Compound & System & Functional & Remark & log10[uptake rate on Cu(111) / uptake rate on HfO$_2$] at 150 °C & log10[uptake rate on Cu(111) / uptake rate on HfO$_2$] at 250 °C & log10[uptake rate on Cu(111) / uptake rate on HfO$_2$] at 350 °C \\
\hline
bare Cu(111) surface relative to amorphous HfO$_2$ with 6.7 OH nm⁻² & initial uptake of HfI4 after the inhibitor pyridine (100 Pa; a full layer wherever it stays), precursor pressure of 10 Pa & transition-state theory on optB88-vdW//r2SCAN+rVV10 (no better than guessing on published processes) & r2SCAN+rVV10 missed its lab check on sticking probabilities; first steps on ideal surfaces, not a film's selectivity; one patch of a glass that a learned potential made; this approach missed its lab check on selectivity; uptake on Cu(111) is rough; uptake on HfO2 may be too high & 0.0 & 0.0 & -0.8 \\